Relaxed structures from a DFT study of a Ge vacancy near the interface of HfO2/SiO2 on Si0.75Ge0.25(001) strained to Si

They can include metastable forms and reference structures, such as a clean host or a free molecule. Learned potentials proposed many of the starting structures, and made any amorphous part.

A periodic cell (Ge43H8Hf66O260Si200), relaxed in HSE06:
577
Lattice="10.8885 10.8885 0 -10.8885 10.8885 0 1.0626 -0.3853 38.1647" pbc="T T T"
O -8.036 13.635 0.096
O -2.571 8.128 0.162
O 2.807 13.639 0.153
Si -6.841 14.739 0.237
O -2.545 18.998 0.151
Si -1.406 20.156 0.21
Si 1.585 1.758 0.34
Si 1.981 7.053 0.336
Si -1.412 9.261 0.253
Si -6.826 9.386 0.315
Si 4.062 9.367 0.326
Si 4.017 14.73 0.264
Si 1.989 17.936 0.31
Si -3.679 6.985 0.448
Si 1.59 12.587 0.392
Si -3.653 17.846 0.412
Si 7.515 12.746 0.53
Si -1.749 3.67 0.584
Si -3.389 12.633 0.563
Si -1.702 14.333 0.628
Ge -8.101 10.941 1.547
Si 0.242 19.023 1.514
Si 0.241 8.153 1.579
Ge 5.622 8.163 1.632
Ge 2.846 10.925 1.611
Si 8.522 10.957 1.632
Si -5.221 13.643 1.628
Si 5.674 13.681 1.641
Si 3.076 5.497 1.652
Ge -5.321 8.159 1.67
Si -2.389 10.88 1.73
Ge -2.553 16.231 1.737
Si 3.012 16.356 1.664
Ge 0.072 2.792 1.783
Ge -2.586 5.49 1.89
Ge 0.059 13.434 1.956
Si -6.663 12.286 2.925
Ge 1.524 4.271 3.016
Si -9.397 9.524 2.981
Si 1.552 9.49 3.047
Ge -3.941 9.616 3.036
Ge 7.036 9.618 2.966
Si 4.325 12.254 2.96
Ge 1.532 15.031 3.036
Si -1.066 17.648 2.958
Si -6.607 6.785 3.116
Si 4.402 6.759 3.096
Si -3.934 14.922 3.141
Si -1.122 1.313 3.173
Si -4 4.116 3.174
Si -1.118 6.98 3.157
Si -1.103 11.904 3.413
Si 3.003 8.162 4.349
Ge -2.471 19.032 4.333
Si -2.539 2.739 4.428
Ge 2.89 2.767 4.356
Si -8.02 8.189 4.374
Si 5.647 10.932 4.385
Si -5.383 10.953 4.362
Si -2.534 13.505 4.447
Ge 2.942 13.58 4.375
Si 0.177 16.352 4.446
Si -5.285 5.485 4.529
Si 0.191 5.581 4.474
Si -10.647 10.855 4.474
Si -5.194 16.316 4.512
Ge -2.557 8.445 4.671
Si 0.299 10.471 4.823
Si 1.59 6.933 5.745
Si -3.972 12.205 5.734
Si 1.534 17.716 5.749
Si 1.559 1.387 5.801
Si -1.168 4.141 5.774
Si 4.248 4.111 5.766
Si -6.664 9.544 5.769
Si 4.327 9.544 5.764
Si 1.616 12.178 5.816
Si 6.996 12.272 5.753
Si -1.165 14.924 5.778
Si 4.242 14.98 5.803
Si -3.823 17.698 5.811
Si -1.152 20.403 5.765
Si -3.922 6.859 5.857
Si 0.244 8.54 6.784
Ge -2.596 10.576 6.835
Si 0.189 2.765 7.147
Ge 2.903 5.511 7.147
Si -2.472 5.554 7.148
Ge 8.363 10.895 7.13
Si 0.198 13.536 7.13
Ge -5.305 13.591 7.139
Ge 5.656 13.646 7.146
Si -5.338 8.169 7.192
Si 5.689 8.184 7.152
Si -7.969 10.936 7.162
Si 3.053 10.953 7.186
Si -2.476 16.324 7.16
Ge 2.851 16.329 7.159
Ge 0.163 19.024 7.165
Si -1.105 7.072 8.327
Si -1.195 12.05 8.319
Si -1.157 1.389 8.509
Si 1.524 4.146 8.516
Ge -3.858 4.18 8.536
Si 4.347 6.807 8.517
Si -3.946 9.522 8.51
Ge -9.353 9.567 8.539
Ge 1.597 9.568 8.459
Si 1.502 14.936 8.534
Ge -3.895 14.975 8.518
Si 7.023 9.533 8.551
Si -6.643 12.268 8.571
Si 4.354 12.292 8.592
Si -1.174 17.662 8.585
Si 4.24 17.673 8.55
Si 0.184 5.603 9.788
Si 0.14 10.859 9.829
Ge -2.528 13.461 9.821
Ge -2.525 2.728 9.934
Si 2.913 2.819 9.877
Si 5.637 5.449 9.925
Si -5.277 5.479 9.931
Si -2.528 8.214 9.852
Ge 2.976 8.166 9.902
Si 8.361 8.171 9.928
Si -5.236 10.922 9.896
Si 5.72 10.923 9.929
Si 11.013 10.903 9.899
Si 2.948 13.674 9.884
Si 0.189 16.299 9.931
Ge -7.971 8.164 9.954
Si 1.532 1.413 11.104
Si 1.533 12.263 11.071
Si -1.176 4.216 11.178
Si -3.894 6.85 11.22
Si 4.374 9.563 11.246
Si -1.21 14.918 11.2
Si 4.293 4.114 11.328
Si 1.553 6.827 11.27
Si 6.979 6.817 11.257
Si -1.204 9.546 11.293
Si 9.683 9.545 11.333
Si -6.536 9.552 11.254
Si -3.9 12.211 11.349
Si 4.299 15.003 11.34
Si 1.53 17.671 11.317
Si 7.015 12.248 11.386
Ge 0.157 2.729 12.474
Ge -7.95 11.001 12.471
Ge 2.941 10.984 12.462
Ge 0.163 13.519 12.503
Ge -2.566 5.497 12.641
Si 0.193 8.187 12.633
Ge -2.57 16.311 12.628
Si 2.96 5.546 12.66
Ge -5.199 8.195 12.707
Ge 5.68 8.185 12.718
Si -5.235 13.615 12.717
Si 5.651 13.623 12.741
Si 2.967 16.42 12.688
Si 0.184 19.056 12.659
Si -2.559 10.854 12.756
Si 8.339 10.874 12.783
Si -9.26 9.588 13.834
Si 1.631 9.588 13.836
Ge 1.547 14.948 13.846
Ge 1.559 4.091 13.855
Si -1.157 6.86 14.034
Si -6.61 12.222 14.029
Si -1.133 12.192 14.028
Si 4.267 12.217 14.033
Si 9.773 12.245 14.009
Si -1.174 17.705 14.025
Si -3.922 14.977 14.123
Si 6.982 15.005 14.114
Si -6.652 6.918 14.155
Si 4.221 6.915 14.151
Ge -3.857 9.521 14.315
Ge 7.03 9.521 14.319
Si 0.544 0.189 15.248
Si 2.637 2.509 15.195
Si 0.011 5.224 15.194
Si 2.621 13.38 15.203
Si 0.001 16.079 15.188
Si -2.189 2.982 15.285
Si -7.64 8.782 15.309
Si 3.243 8.771 15.315
Si -5.839 10.427 15.35
Si 0.535 11.055 15.264
Si -2.199 13.838 15.287
Si 5.823 5.747 15.417
Si -5.044 5.762 15.421
Si 5.041 10.419 15.352
Si -2.636 7.833 15.606
Si 8.238 7.81 15.593
O 1.571 1.377 15.689
O 1.547 12.257 15.704
O -1.089 4.116 15.757
O -1.099 14.974 15.752
O 7.042 6.741 15.852
O -3.823 6.751 15.862
H 0.763 5.836 16.309
H 0.76 16.689 16.298
O 3.048 3.296 16.552
O -2.73 13.074 16.632
O 8.158 13.101 16.623
O 3.043 14.172 16.553
O 0.296 10.238 16.67
O 0.295 21.151 16.656
O 5.122 5.387 16.844
O 2.471 8.656 16.79
H -5.6 10.856 16.757
H 5.276 10.853 16.759
O 5.141 16.274 16.843
O 2.47 19.56 16.782
O -1.989 8.066 17.103
O -1.998 18.935 17.087
Si 1.274 9.367 17.647
Si 1.266 20.268 17.632
O -4.421 14.418 18.033
Si 2.581 3.381 18.095
Si -3.031 13.595 18.133
Si 7.861 13.598 18.133
Si 2.581 14.267 18.097
O 6.463 14.411 18.058
O 1.065 3.99 18.214
O -0.848 5.918 18.162
O 1.064 14.872 18.215
O -0.844 16.802 18.156
Si 5.313 4.636 18.252
Si -1.098 7.505 18.347
Si 5.315 15.527 18.255
Si -1.101 18.389 18.334
O 0.322 19.153 18.324
O 0.332 8.258 18.351
O -1.667 3.476 18.611
O -1.669 14.362 18.608
O -8.238 12.796 18.726
O 2.659 12.8 18.739
O 3.823 4.209 18.759
Si -0.391 4.49 18.792
O -8.946 10.274 18.8
O 1.957 10.273 18.801
O 3.82 15.106 18.752
Si -0.391 15.374 18.791
O -3.417 12.383 19.105
O 7.489 12.37 19.092
O -4.949 5.559 19.435
O 5.942 5.552 19.433
Si -8.847 11.645 19.659
Si 2.049 11.642 19.664
O -1.865 7.756 19.781
O -1.862 18.644 19.772
O 0.537 1.256 20.037
O 0.544 12.137 20.04
O -4.236 10.077 20.127
O 6.65 10.078 20.126
O -0.183 4.704 20.368
Si -3.369 11.436 20.4
Si 7.519 11.436 20.398
O -0.185 15.591 20.366
O -1.779 11.137 20.615
O 9.107 11.134 20.625
Si -4.518 5.182 20.953
O -7.984 11.466 21.007
O 2.909 11.462 21.013
Si -4.52 16.069 20.953
Si -0.512 1.022 21.215
O -3.078 4.528 21.24
Si -0.511 11.909 21.215
O -3.08 15.415 21.242
Si -1.699 7.983 21.381
Hf -4.901 8.793 21.448
Hf 5.985 8.794 21.448
Si -1.699 18.87 21.373
O -5.627 15.05 21.59
O 5.262 15.052 21.589
O -4.525 6.654 21.654
O 6.36 6.653 21.652
O 3.235 5.763 21.833
O -0.542 8.939 21.786
O -3.839 12.104 21.785
O 7.042 12.108 21.779
O 3.234 16.65 21.83
O -0.543 19.827 21.781
Hf -1.188 4.458 21.982
O -6.743 8.227 22.041
O 4.144 8.229 22.043
Hf -1.188 15.344 21.98
O -0.866 2.406 22.057
O -0.865 13.294 22.056
O -1.585 6.567 22.22
O 7.839 8.549 22.184
O -3.049 8.551 22.191
O -1.585 17.454 22.214
O 2.839 3.15 22.326
O 1.55 7.708 22.318
O 2.842 14.037 22.326
O 1.55 18.597 22.311
Si 3.873 4.371 22.354
Si 3.874 15.26 22.352
O 0.153 0.276 22.492
Si 3.009 7.191 22.537
O 0.148 11.163 22.495
Si 3.008 18.079 22.533
O -5.478 10.252 22.733
O 5.412 10.252 22.735
Hf -7.77 11.926 22.917
Hf 3.121 11.925 22.922
O 0.376 4.801 23.309
Hf 0.692 9.236 23.297
O 0.376 15.689 23.308
Hf 0.691 20.124 23.291
O -8.299 9.963 23.439
O 2.59 9.963 23.443
Hf -3.324 6.628 23.481
Hf -3.324 17.517 23.477
Hf -4.322 11.736 23.676
Hf 6.568 11.737 23.675
O -6.016 12.814 23.727
O 4.873 12.815 23.731
O 1.577 1.821 23.879
O 1.576 12.709 23.878
O 3.83 4.598 24.009
O -4.43 5.005 23.988
O 3.829 15.489 24.007
O -4.43 15.895 23.989
Hf -0.46 1.544 24.109
O -2.046 4.861 24.104
Hf -0.461 12.43 24.111
O -2.046 15.75 24.101
O 3.341 7.211 24.209
O -5.019 7.602 24.207
O 5.871 7.603 24.207
O -2.492 12.868 24.161
O 8.395 12.869 24.159
O 3.339 18.1 24.205
Hf 1.833 3.83 24.338
Hf -6.453 9.194 24.287
Hf 4.438 9.194 24.29
Hf 1.833 14.718 24.336
O 0.563 7.828 24.827
O 0.562 18.715 24.821
Hf -0.476 6.031 24.889
O -2.174 7.433 24.94
O -0.251 10.613 24.9
O 10.633 10.614 24.895
Hf -0.476 16.918 24.887
O -2.176 18.319 24.939
O -4.676 10.153 25.05
O 6.213 10.155 25.052
Hf 5.031 5.914 25.155
O -7.185 11.212 25.236
O 3.704 11.212 25.241
Hf -3.401 14.492 25.178
Hf 7.487 14.493 25.179
Hf 5.031 16.802 25.154
O 0.106 3.059 25.421
O 0.107 13.948 25.421
O 1.364 5.482 25.616
O 1.363 16.37 25.614
O -4.328 12.565 25.679
O 6.562 12.565 25.682
Hf -6.366 13.07 25.862
Hf 4.524 13.068 25.869
O 2.702 3.005 26.054
O 2.703 13.893 26.052
O -5.316 14.891 26.095
O 5.572 14.891 26.095
Hf 2.147 7.311 26.177
O -7.19 8.769 26.186
O 3.701 8.768 26.19
Hf 2.146 18.201 26.172
O -4.201 6.264 26.495
O 6.686 6.266 26.497
O 3.743 6.02 26.674
O -2.283 9.76 26.68
O 8.604 9.76 26.679
O 3.742 16.909 26.671
O -1.113 5.993 26.766
O -1.113 16.88 26.765
Hf -2.594 7.572 26.943
Hf 8.292 7.574 26.942
Hf -4.066 10.637 26.911
Hf 6.823 10.641 26.913
O 1.452 0.769 27.025
O 1.276 9.116 27.042
Hf -0.364 10.422 26.956
Hf 10.522 10.427 26.951
O 1.455 11.656 27.031
O 1.273 20.005 27.036
O -2.915 3.748 27.076
Hf -7.875 10.464 27.076
Hf 3.016 10.462 27.083
O -2.913 14.636 27.073
O -0.966 1.452 27.212
O -0.962 12.338 27.211
Hf 0.929 2.707 27.325
Hf 0.93 13.593 27.322
O -6.205 11.787 27.51
O 4.686 11.785 27.516
O -4.388 8.821 27.727
O 6.499 8.827 27.731
Hf -4.387 4.913 28.063
Hf -4.387 15.802 28.063
O 1.932 6.893 28.233
O -0.919 7.926 28.185
O 1.93 17.781 28.228
O -0.922 18.813 28.183
O -3.637 12.022 28.337
O 7.252 12.025 28.344
O -0.511 3.91 28.364
O -0.511 14.795 28.367
O 2.234 3.78 28.487
Hf -2.024 13.378 28.545
Hf 8.864 13.383 28.548
O 2.235 14.663 28.485
O -5.988 14.569 28.64
O 4.902 14.565 28.64
Hf 3.373 5.464 28.662
O -2.871 6.169 28.71
Hf 3.37 16.35 28.657
O -2.87 17.055 28.712
Hf -0.938 5.854 28.913
Hf -0.938 16.74 28.907
O -5.681 6.395 29.011
O 5.211 6.398 29.012
O -8.122 9.707 29.04
O 2.769 9.707 29.048
O -0.272 10.319 29.037
O 10.615 10.32 29.031
Hf 0.825 8.503 29.147
Hf 0.823 19.391 29.138
Hf -5.302 12.762 29.362
Hf 5.588 12.763 29.372
O 0.914 1.864 29.526
O 0.912 12.749 29.535
Hf -5.122 8.331 29.559
Hf 5.764 8.335 29.563
O -3.598 14.344 29.573
O 7.29 14.348 29.581
O -5.492 10.479 29.811
O 5.397 10.483 29.825
O -7.165 12.389 30.062
O 3.722 12.39 30.07
O 0.168 6.931 30.281
O 0.168 17.815 30.274
Hf 2.351 2.964 30.369
O -1.635 12.741 30.431
O 9.259 12.75 30.434
Hf 2.349 13.852 30.371
O 2.891 5.099 30.546
O -3.514 8.216 30.549
O 2.882 15.986 30.54
O 7.373 8.221 30.551
Hf -7.286 10.359 30.689
Hf 3.602 10.36 30.7
Hf 10.885 11.365 30.745
Hf -0.004 11.364 30.754
O -1.348 4.64 30.919
O -1.351 15.51 30.941
O 0.895 20.235 31.045
O -6.474 8.48 31.067
O 4.414 8.478 31.074
O 0.896 9.349 31.057
O -5.037 13.36 31.409
O 5.851 13.374 31.421
Hf -2.968 14.113 31.563
Hf 7.925 14.119 31.572
O 1.939 0.835 31.763
O 1.065 3.679 31.832
O 1.939 11.721 31.782
O 1.063 14.56 31.84
Si -0.305 4.488 32.131
Si -3.175 8.404 32.115
Si 7.714 8.399 32.117
O 3.513 3.377 32.232
O 3.511 14.27 32.226
Si -0.307 15.363 32.154
O -3.828 15.794 32.243
O -3.806 4.909 32.282
Hf 0.27 7.859 32.323
Hf 0.271 18.739 32.304
O 2.4 7.204 32.438
O -1.717 7.839 32.37
O 9.88 10.977 32.444
O 2.399 18.09 32.425
O -1.716 18.719 32.362
O -3.42 9.946 32.503
O 7.471 9.938 32.52
O -1.009 10.981 32.453
Hf 2.519 5.176 32.632
Hf 2.514 16.064 32.624
Si -6.06 13.466 32.679
Si 4.824 13.477 32.688
O 0.354 5.803 32.78
O -3.069 12.59 32.812
O 7.816 12.584 32.805
O 0.353 16.688 32.783
O -4.377 7.582 32.931
O 6.511 7.574 32.93
O -7.69 9.826 32.868
O 3.211 9.828 32.878
O -6.645 11.988 33.038
O 4.734 5.94 33.123
Hf -6.833 7.943 33.131
Hf 4.057 7.942 33.142
Si -2.475 11.131 33.108
Si 8.418 11.129 33.107
O 4.24 12 33.054
O 4.738 16.834 33.118
O -1.111 3.578 33.24
Si 2.735 11.348 33.172
Si -8.156 11.35 33.154
Si -4.504 5.935 33.279
Si 6.383 5.924 33.26
O -1.101 14.46 33.277
O -5.452 14.162 34.021
O 5.413 14.183 34.034
O 0.283 8.706 34.119
O 0.296 19.59 34.096
O 1.908 0.787 34.465
O 1.92 11.645 34.496
O 2.439 5.194 34.594
O 2.445 16.076 34.584
O -3.708 5.849 34.701
O -2.618 10.944 34.731
O 8.286 10.961 34.733
O -3.68 16.7 34.661
Si -0.902 3.437 34.899
Si -0.892 14.295 34.933
O 3.42 7.596 34.998
O 3.421 18.486 34.986
O 0.619 2.886 35.257
O 0.63 13.744 35.281
O -1.252 4.915 35.432
O -1.636 7.463 35.448
O 8.79 13.405 35.428
O -1.619 18.323 35.407
O 3.492 2.508 35.501
O -2.076 13.361 35.471
O 3.485 13.378 35.529
O -1.243 15.766 35.489
Si -0.129 19.007 35.528
Si 1.952 1.951 35.602
Si 2.437 6.44 35.62
Si -0.137 8.131 35.558
Si 1.955 12.805 35.639
Si -5.77 13.653 35.552
Si 5.105 13.651 35.559
Si -2.39 16.92 35.634
Si 2.446 17.324 35.605
Si -2.401 6.052 35.656
Si 7.819 12.137 35.735
O -4.675 12.439 35.71
O 6.204 12.439 35.68
Si -3.064 12.101 35.764
O 0.932 6.971 35.895
O 0.942 17.856 35.885
O -0.067 9.189 36.821
O 5.419 14.631 36.825
O -5.452 14.657 36.798
O -0.078 20.078 36.779
O 1.851 1.257 37.058
O 2.823 5.871 37.097
O 1.861 12.113 37.101
O 2.842 16.75 37.075
O -3.023 16.864 37.124
O -2.995 5.947 37.164
O 8.143 11.713 37.248
H -5.11 9.567 37.271
H 5.747 9.577 37.279
O -2.74 11.62 37.264
H -0.231 3.762 37.426
H -0.035 14.292 37.489
O -6.852 7.879 38.012
O 3.982 7.914 38.024
